Compound, System, Theory, Remark, Shift of the onset of the O K-edge absorption (relative to the same atom without the defect) [eV], Shift of the centroid of the O K-edge absorption (relative to the same atom without the defect) [eV]
amorphous InGaZnO4 (cooled at 270 K/ps), "O atom (neighbours Ga at 1.86 Å (which has 5 O), Ga at 1.87 Å (3 O), Zn at 1.95 Å (5 O); 3.23 Å from the defect) at an O vacancy (charge 0; the missing O was bonded to 1 In, 2 Ga and 1 Zn; nearest metals Ga at 1.5 Å, Zn at 1.7 Å, Ga at 2.4 Å, In at 2.5 Å and In at 3.5 Å)", r2SCAN with a full core hole, such values missed their lab check; a learned potential made the glass, -0.42, 0.06